Computed values

A15 GaV3, +3% biaxial strain parallel to (001) | PET-MAD-S 1.6 (machine-learned potential) | strain energy Es 15.13 meV per atom | average of the two in-plane principal stresses (tension taken as positive) 6.420 GPa
orthorhombic ordered Sn0.6Si0.4 in Imm2, No. 44, -1% uniaxial strain parallel to [010] | HSE12s | strain energy Es 0.956 meV per atom | tension-positive uniaxial stress -1.075 GPa
orthorhombic MgCa4Te5 in Immm, No. 71, +1% biaxial strain parallel to (001) | PBEsol | strain energy Es 1.533 meV per atom | average of the two in-plane principal stresses (tension taken as positive) 0.805 GPa
tetragonal ordered Si0.5Ge0.5 in P-4m2, No. 115, +3% [100] uniaxial strain, lateral dimensions fixed | LDA | strain energy Es 9.519 meV per atom | tension-positive uniaxial stress 4.742 GPa
rhombohedral SnCdAsSb in R3m, No. 160, +4.5% [0001] uniaxial strain, lateral dimensions fixed | HSE12 | strain energy Es 12.86 meV per atom | tension-positive uniaxial stress 2.580 GPa
trigonal GaInSSe in P3m1, No. 156, -1.5% biaxial strain parallel to (0001) | PET-OMAD-S+D3(BJ) (machine-learned potential) | strain energy Es 3.649 meV per atom | average of the two in-plane principal stresses (tension taken as positive) -1.705 GPa
orthorhombic AgCo2Zr2 in Immm, No. 71, -1.5% biaxial strain parallel to (001) | EAM (force field) (remark: doubtful: it relaxed to a cell whose proportions differ from the given one's by over 8%) | strain energy Es 3.735 meV per atom | average of the two in-plane principal stresses (tension taken as positive) -2.437 GPa
tetragonal Mn3Al2Hf in P4/mmm, No. 123, shear strain of +5.4% between the [100] and [001] directions | MACE-MPA-0 (machine-learned potential) | strain energy Es 11.91 meV per atom | shear stress 4.929 GPa
orthorhombic AlGa3PAs3 in Pmm2, No. 25, +1.5% uniaxial strain parallel to [010] | LDA | strain energy Es 1.765 meV per atom | tension-positive uniaxial stress 1.746 GPa
trigonal Ir6CoFe2 in P-31m, No. 162, ε_biax = +4.5% in the (0001) plane, all other strains zero | PET-OMat-S (machine-learned potential) | strain energy Es 104.1 meV per atom | average of the two in-plane principal stresses (tension taken as positive) 24.85 GPa
Fe4HfSi3 in P4/mmm, -3% biaxial strain in the (001) plane, other dimensions held | MS-PBEl | strain energy Es 41.11 meV per atom | average of the two in-plane principal stresses (tension taken as positive) -20.56 GPa
2H-YCuO2 in P63/mmc, +3.6% shear strain between [11-20] and [1-100] | PBEsol | strain energy Es 3.651 meV per atom | shear stress 2.158 GPa
cubic AlAuZr in F-43m, No. 216, +1% biaxial strain parallel to (001) | r²SCAN | strain energy Es 2.491 meV per atom | average of the two in-plane principal stresses (tension taken as positive) 1.915 GPa
rhombohedral GePTe3 in R-3, No. 148, +1.5% biaxial strain parallel to (0001) | PET-OMAD-S+D3(BJ) (machine-learned potential) | strain energy Es 2.220 meV per atom | average of the two in-plane principal stresses (tension taken as positive) 1.013 GPa
baddeleyite-type TiO2 in P2_1/c, No. 14, +1.5% biaxial strain parallel to (001) | r²SCAN | strain energy Es 5.302 meV per atom | average of the two in-plane principal stresses (tension taken as positive) 5.597 GPa
tetragonal ordered Hg0.6Zn0.4Te in I-4m2, No. 119, -2.4% uniaxial strain parallel to [001] | BEEF-vdW | strain energy Es 1.490 meV per atom | tension-positive uniaxial stress -0.550 GPa
monoclinic PtHfSr2O6 in C2/m, No. 12, +1.5% biaxial strain parallel to (001) | PBEsol | strain energy Es 4.272 meV per atom | average of the two in-plane principal stresses (tension taken as positive) 3.555 GPa
CuPt-ordered In0.5Al0.5P, -2% biaxial strain parallel to (0001) | PBEsol | strain energy Es 9.414 meV per atom | average of the two in-plane principal stresses (tension taken as positive) -3.360 GPa
rhombohedral ZnHg2Cd2Se5 in R3m, No. 160, ε_biax = +2.4% in the (10-10) plane, all other strains zero | PET-OMat-S (machine-learned potential) | strain energy Es 10.18 meV per atom | average of the two in-plane principal stresses (tension taken as positive) 2.216 GPa
orthorhombic Bi4Se3O4 in Amm2, No. 38, -3.6% biaxial strain parallel to (010) | r²SCAN | strain energy Es 20.22 meV per atom | average of the two in-plane principal stresses (tension taken as positive) -4.739 GPa
cubic AlN in Fm-3m, No. 225, +0.8% uniaxial strain parallel to [111] | MEAM (force field) | strain energy Es 1.036 meV per atom | tension-positive uniaxial stress 4.834 GPa
trigonal Mg2CaP2 in P-3m1, No. 164, -3.6% uniaxial strain parallel to [0001] | PBEsol+D3(BJ) | strain energy Es 7.868 meV per atom | tension-positive uniaxial stress -3.286 GPa
cubic MgTe in F-43m, No. 216, -2% biaxial strain parallel to (111) | r²SCAN | strain energy Es 5.702 meV per atom | average of the two in-plane principal stresses (tension taken as positive) -1.413 GPa
AlBAs2 in P-4m2, +0.75% biaxial strain in the (001) plane | r2SCAN+D3(BJ) | strain energy Es 1.130 meV per atom | average of the two in-plane principal stresses (tension taken as positive) 1.359 GPa